Computed values

Compound  Space group  Method  Result
orthorhombic Sr2Zn2In  Cmmm, #65  r²SCAN  Zn quadrupolar coupling magnitude 15.8 MHz; Zn NQR frequency ν_NQR (highest line) 4.57 MHz; electric field gradient (EFG) V_zz at indium nuclei -6.37 ×10²¹ V/m²; quadrupole asymmetry parameter for indium 0.69; In quadrupolar coupling magnitude 119 MHz; In NQR frequency ν_NQR (highest line) 19.0 MHz
tetragonal TiNiRhIn  I-4m2, #119  r²SCAN  Ni quadrupolar coupling magnitude 16.3 MHz; Ni NQR frequency ν_NQR (highest line) 8.17 MHz; electric field gradient (EFG) V_zz at rhodium nuclei -4.61 ×10²¹ V/m²; quadrupole asymmetry parameter for rhodium 0.00; electric field gradient (EFG) V_zz at indium nuclei 1.60 ×10²¹ V/m²; quadrupole asymmetry parameter for indium 0.00
KBa2Nb3O10  P4/mmm  r²SCAN  Ba quadrupolar coupling magnitude 16.3 MHz; Ba NQR frequency ν_NQR (highest line) 8.15 MHz
orthorhombic RbBaZnF6  Imma, #74  r²SCAN  Ba quadrupolar coupling magnitude 59.5 MHz; Ba NQR frequency ν_NQR (highest line) 29.7 MHz; electric field gradient (EFG) V_zz at zinc nuclei -7.94 ×10²¹ V/m²; quadrupole asymmetry parameter for zinc 0.01; Zn quadrupolar coupling magnitude 23.4 MHz; Zn NQR frequency ν_NQR (highest line) 7.03 MHz
K3La3HfS8  R-3m  r²SCAN+rVV10  La quadrupolar coupling magnitude 45.9 MHz; La NQR frequency ν_NQR (highest line) 9.79 MHz; electric field gradient (EFG) V_zz at hafnium nuclei 2.52 ×10²¹ V/m²; quadrupole asymmetry parameter for hafnium 0.00; Hf quadrupolar coupling magnitude 205 MHz; Hf NQR frequency ν_NQR (highest line) 44.0 MHz
monoclinic C3H6NO5PZn  P2_1/c, #14  r²SCAN+rVV10  Zn quadrupolar coupling magnitude 6.88 MHz; Zn NQR frequency ν_NQR (highest line) 1.97 MHz; electric field gradient (EFG) V_zz at phosphorus nuclei -0.34 ×10²¹ V/m²; quadrupole asymmetry parameter for phosphorus 0.88
trigonal AcGaAlH  P3m1, #156  r²SCAN  H quadrupolar coupling magnitude 0.012 MHz; H NQR frequency ν_NQR (highest line) 0.009 MHz
C10H22N2O4Zn  C2/c  r²SCAN+rVV10  Zn quadrupolar coupling magnitude 12.5 MHz; Zn NQR frequency ν_NQR (highest line) 3.46 MHz
rhombohedral NaBiSe2  R-3m, #166  r²SCAN+rVV10  Bi quadrupolar coupling magnitude 24.4 MHz; Bi NQR frequency ν_NQR (highest line) 4.06 MHz; electric field gradient (EFG) V_zz at selenium nuclei 0.197 ×10²¹ V/m²; quadrupole asymmetry parameter for selenium 0.00
(NO2)OsF6  Cmmm  r²SCAN+rVV10  O quadrupolar coupling magnitude 7.90 MHz; O NQR frequency ν_NQR (highest line) 2.37 MHz
trigonal TlCaSbI6  P312, #149  r²SCAN+rVV10  I quadrupolar coupling magnitude 618 MHz; I NQR frequency ν_NQR (highest line) 176 MHz
orthorhombic CsKPbO3  Cmcm, #63  r²SCAN  K quadrupolar coupling magnitude 2.50 MHz; K NQR frequency ν_NQR (highest line) 1.32 MHz; electric field gradient (EFG) V_zz at lead nuclei -14.5 ×10²¹ V/m²; quadrupole asymmetry parameter for lead 0.99
anti-Ruddlesden–Popper Ca4Bi2O  -  r²SCAN+rVV10  O quadrupolar coupling magnitude 1.85 MHz; O NQR frequency ν_NQR (highest line) 0.554 MHz
tetragonal LaMn4Sn6  I-42m, #121  r²SCAN  Mn quadrupolar coupling magnitude 41.4 MHz; Mn NQR frequency ν_NQR (highest line) 11.3 MHz
hexagonal CaLaPd4Ga2  P-6m2, #187  r²SCAN  La quadrupolar coupling magnitude 57.2 MHz; La NQR frequency ν_NQR (highest line) 12.2 MHz; electric field gradient (EFG) V_zz at gallium nuclei 10.3 ×10²¹ V/m²; quadrupole asymmetry parameter for gallium 0.00; Ga quadrupolar coupling magnitude 42.4 MHz; Ga NQR frequency ν_NQR (highest line) 21.2 MHz
monoclinic Ca2PdRuO6  C2/m, #12  r²SCAN  Ru quadrupolar coupling magnitude 29.6 MHz; Ru NQR frequency ν_NQR (highest line) 7.92 MHz
orthorhombic Hf2ZrSb  Cmcm, #63  r²SCAN  Zr quadrupolar coupling magnitude 27.8 MHz; Zr NQR frequency ν_NQR (highest line) 7.54 MHz; electric field gradient (EFG) V_zz at antimony nuclei -4.47 ×10²¹ V/m²; quadrupole asymmetry parameter for antimony 0.23; Sb quadrupolar coupling magnitude 58.7 MHz; Sb NQR frequency ν_NQR (highest line) 17.4 MHz
monoclinic Ba6Bi2SbN  P2_1/c, #14  r²SCAN+rVV10  Sb quadrupolar coupling magnitude 83.2 MHz; Sb NQR frequency ν_NQR (highest line) 23.7 MHz; electric field gradient (EFG) V_zz at nitrogen nuclei 0.93 ×10²¹ V/m²; quadrupole asymmetry parameter for nitrogen 0.29; N quadrupolar coupling magnitude 0.459 MHz; N NQR frequency ν_NQR (highest line) 0.377 MHz
Mg4BiSbN  Cmcm  r²SCAN  Sb quadrupolar coupling magnitude 46.3 MHz; Sb NQR frequency ν_NQR (highest line) 13.0 MHz; electric field gradient (EFG) V_zz at nitrogen nuclei -0.18 ×10²¹ V/m²; quadrupole asymmetry parameter for nitrogen 0.16; N quadrupolar coupling magnitude 0.090 MHz; N NQR frequency ν_NQR (highest line) 0.071 MHz
Ti4MoCu  P4/mmm  r²SCAN  Cu quadrupolar coupling magnitude 13.8 MHz; Cu NQR frequency ν_NQR (highest line) 6.89 MHz
orthorhombic C5H3ClCuN2O2  Pbcm, #57  r²SCAN+rVV10  O quadrupolar coupling magnitude 6.18 MHz; O NQR frequency ν_NQR (highest line) 1.68 MHz; electric field gradient (EFG) V_zz at nitrogen nuclei -5.83 ×10²¹ V/m²; quadrupole asymmetry parameter for nitrogen 0.17; N quadrupolar coupling magnitude 2.88 MHz; N NQR frequency ν_NQR (highest line) 2.28 MHz
orthorhombic TiTaPt2  Cmmm, #65  r²SCAN  Ta quadrupolar coupling magnitude 598 MHz; Ta NQR frequency ν_NQR (highest line) 128 MHz
orthorhombic Mo2RuSi  Immm, #71  r²SCAN  Ru quadrupolar coupling magnitude 91.6 MHz; Ru NQR frequency ν_NQR (highest line) 27.4 MHz; electric field gradient (EFG) V_zz at silicon nuclei -1.63 ×10²¹ V/m²; quadrupole asymmetry parameter for silicon 0.75
Mg4Ga2Bi  I-4m2  r²SCAN  Bi quadrupolar coupling magnitude 325 MHz; Bi NQR frequency ν_NQR (highest line) 53.2 MHz